Computed values

According to HSE06 hybrid DFT, WNi$_3$Ga$_2$ [P4/mmm, #123] has a density of states within about 0.2 eV of the Fermi level of 0.430 states/eV per atom, a shear modulus (Hill average) of 69.34 GPa, a Young's modulus (Hill average) of 187.0 GPa, an elastic constant C11 of 276.8 GPa, an elastic constant C12 of 163.2 GPa and an elastic constant C13 of 188.1 GPa.